Calculated properties

formula & case & theory & remark & result \\
\hline
C₃≡Si• centre near the nitrided SiO2/4H-SiC interfaces on the polar faces & 0.7 Å into the 4H-SiC from interface 1, the Si face, (0001), of 4H-SiC against nitrided SiO2, total charge 0, reaction: Si• + HCl → Si-Cl + H & r2SCAN+rVV10 & one path at one site in one model; not checked against measurements & E_a,fwd 0.14 eV; reverse activation energy 0.61 eV; energy of reaction (final minus initial state) -0.47 eV \\
the reaction Ni(tmeda)(C2H5)Cl* + H* → Ni(tmeda)Cl* + C2H6* on Ni(111) & tmeda: tetramethylethylenediamine & rev-vdW-DF2 & this method puts whole depositions too far uphill & energy change of the surface reaction, each species adsorbed on its own -0.80 eV \\
zircon-type ZrSiO4 & phosphorus dopant on a silicon site adjacent to a phosphorus dopant on a silicon site (P_Si–P_Si), charge 0, atom: P with 3 O at 1.56 to 1.59 Å and 1 Si at 2.33 Å, part of the defect & HSE06 ΔSCF on r2SCAN geometries & such values missed their lab check, which had only other elements & P 2p binding energy minus that of phosphorus substituting for silicon in charge state +1 -2.43 eV \\
aminated monoclinic HfO2(001) with 3.8 × 10¹⁴ cm⁻² bridging NH2 and 3.8 × 10¹⁴ cm⁻² bridging OH & surface O atom (bonded to 2 Hf; accepting an H bond from N; 0.9 Å below the adsorbate-free surface's top heavy atom) beside reacted Hf(NMe2)4 (turned into C8H25HfN4 (with H from the slab, on N and O)), at a coverage of 0.95/nm² & HSE06 ΔSCF on r2SCAN+rVV10 geometries & its lab check passed, but had no case like this; the surface is metastable, as it has a lower form; other products may be lower & BE(O 1s) relative to E_vac of the surface prior to adsorption (single-line experimental calibration) 533.83 eV; O 1s relative binding energy (substrate line set to zero) -0.86 eV \\